Simulation summary

crystal & system & method & remark & E$_B$(Al 2p3/2) (adsorbate-free surface E$_{vac}$ = 0, calibrated to one experimental line) [eV] \\
\hline
clean AlN(10$\bar{1}$0) slab & Al atom (in C4H10AlO; bonded to O and C, and to 2 N of the surface) of reacted AlMe2(OiPr) (split into C4H10AlO (on Al and N) and CH3 (on Al)), θ = 0.59 nm⁻² & HSE06 ΔSCF on r2SCAN+rVV10 geometries & its lab check passed, but had no case like this; its calibration, in a metal, may not carry over; other products may be lower & 78.88 \\